KThPt2Sb2 (space group P-3m1) | DFT-r2SCAN | mean atomic volume 27.9 A^3/atom